Simulation summary

| Crystal | Space group | expt. | Functional | Remark | Calculated electronic band gap [eV] |
|---|---|---|---|---|---|
| monoclinic NaH2PO4 | Cc, #9 | - | r2SCAN+rVV10 | - | 6.39 |
| rhombohedral NaIrS2 | R-3m, #166 | - | r2SCANh | - | 2.04 |
| Li2PtS3 | C2/m | - | evGW0 | - | 2.38 |
| cubic CaEu3Sb3Te | Pm-3m, #221 | - | r2SCAN | - | 0.00 |
| orthorhombic RbCu2I3 | Cmcm, #63 | - | an optimally tuned hybrid with spin-orbit coupling | - | 4.80 |
| tetragonal NaBaAlF6 | P42/mmc, #131 | - | DD-r2SCANH with spin-orbit coupling | - | 13.61 |
| tetragonal LiNdSb2 | P4/nmm, #129 | - | PBE | 4f levels left out | 0.00 |
| rhombohedral Li2BiFe3O8 | R-3m, #166 | - | r2SCAN+U | - | 0.69 |
| chalcopyrite CuAlSe2 | I-42d | band gap 2.7 eV (chalcopyrite, direct) | DD-RSH-CAM with spin-orbit coupling | - | 2.97 |
| orthorhombic Li2TiO3 | Cmcm, #63 | - | PBE | - | 3.31 |
| alpha-B2O3 | - | band gap 9.0 eV (α, hexagonal) | TASK | - | 8.81 |
| triclinic Hf3TaON5 | P1, #1 | - | HSE06 | - | 3.43 |
| rhombohedral Se | R-3m, #166 | Se (trigonal): band gap 1.8 eV (300 K, direct) | PBE | - | 0.00 |
| elpasolite Rb2NaAlF6 | Fm-3m | - | DD-r2SCANH with spin-orbit coupling | - | 13.48 |
| monoclinic OH2Br2Cl2 | Cm, #8 | - | HSE06 | - | 3.34 |
| orthorhombic ordered In0.5Al0.5P | Pmc21, #26 | In0.5Al0.5P (alloy, F-43m): smallest direct gap 2.61 eV (film, 6e+17 carriers per cm³, p-type cladding layer in laser structure, photoreflectance) | HSE06 | - | 2.19 |